Calculated properties

Crystal  System  Theory  Remark  Average nearest-neighbor distance at the 4-coordinate Li site [Å]
LiGaSSe  sheet, on the lattice of InGaSSe  PBE  doubtful  2.553